DFT results

| crystal | space group | system | theory | remark | result |
|---|---|---|---|---|---|
| ZrRuCoAl | F-43m | on the lattice of ZrRuCoGa | DFT-r2SCAN | - | max. atomic spin moment m$_s$ 0.060 μB; polycrystalline Poisson's ratio ν (Hill average) 0.267; longitudinal sound velocity v$_l$ (polycrystalline) 6.521 km/s; transverse wave speed c$_T$ in a polycrystalline solid 3.678 km/s; Debye characteristic temperature from elastic data 499.4 K |
| Hf$_3$TiTa$_4$Si$_4$ | Amm2 | -2% uniaxial strain along [010] | DFT-HSE06 | - | near-Fermi-level density of states (DOS, window half-width ≈ 0.4 eV) 0.349 states/eV per atom |
| lithium niobite (LiNbO$_2$) | - | +3% uniaxial strain along [1-100], other dimensions held | DFT-PBEsol | - | directional harmonic mean hole mass ⟨1/m$_h$*⟩⁻¹ 0.602 m_e; total energy per atom referenced to zero strain 10.42 meV per atom; axial stress under uniaxial loading (tensile positive) 12.05 GPa |
| Ni$_2$Cu$_3$ | Immm | +2% biaxial strain in the (100) plane | DFT-r2SCAN | - | total magnetic moment per atom 0.18 μ_B/atom |
| Fe$_6$PtPd | Cm | - | DFT-PBEsol | - | atomic volume 12.4 Å3/atom |
| Hf$_5$Fe$_4$Al | P4/mmm | - | MACE-MPA-0 (machine-learned potential) | - | Voigt–Reuss–Hill shear modulus 60.93 GPa; aggregate Young's modulus Y (VRH) 158.3 GPa; elastic stiffness coefficient c$_{11}$ 239.1 GPa; elastic stiffness coefficient c$_{12}$ 64.24 GPa; elastic stiffness coefficient c$_{13}$ 103.5 GPa; elastic stiffness coefficient c$_{33}$ 165.5 GPa |
| KBaI2Br | Pmmm | at 1.5 GPa, started as Pmmm | DFT-r2SCAN | - | computed band gap E$_g$ 3.53 eV |
| NbW$_2$Mo$_3$Co$_7$ | R3m | -1.2% biaxial strain in the (0001) plane | DFT-r2SCAN | - | a-axis lattice constant 4.706 Å; cell length c 26.00 Å; density ρ 11.60 g/cm^3; ⟨d$_{NN}$⟩ 2.477 Å; minimum first-shell distance around Mo 2.677 Å; longest Mo bond length in the first coordination shell 3.028 Å |
| Sn4GeS4Se6 | P3m1 | +1.2% uniaxial strain along [0001] | DFT (LDA) | - | computed band gap E$_g$ 0.00 eV |
| InAl$_5$As$_3$P$_3$ | P3m1 | -2.25% uniaxial strain along [11-20] | DFT-HSE06 | - | average lateral strain 0.552 % |
| Cd$_5$Cu | Cmmm | - | WC | doubtful: it includes the strain energy of another functional's geometry | ΔE relative to P4/mmm 22.53 meV per atom |
| TiWMn | I4mm | - | mBEEF | - | computed band gap E$_g$ 0.00 eV |
| CdZn$_4$S$_2$Se$_3$ | Imm2 | - | PET-OMat-S (machine-learned potential) | - | bulk elastic modulus 57 GPa |
| ScTaNb | P3m1 | - | MACE-MPA-0 (machine-learned potential) | - | elastic stiffness coefficient c$_{44}$ 39.42 GPa; polycrystalline Poisson's ratio ν (Hill average) 0.337; longitudinal sound velocity v$_l$ (polycrystalline) 4.383 km/s; transverse wave speed c$_T$ in a polycrystalline solid 2.172 km/s; Debye characteristic temperature from elastic data 270.1 K |
| Zn$_7$S$_5$Se$_2$ | R-3m | at 4 GPa | DFT-PBEsol | - | near-Fermi-level density of states (DOS, window half-width ≈ 0.4 eV) 0.195 states/eV per atom |
| Mn$_3$Co$_4$Ga | P4/mmm | - | PBEsol+DMFT | - | largest paramagnetic-state d-shell local moment at long times 3.345 μB; highest instantaneous on-site magnetic moment of the d electrons 3.546 μB |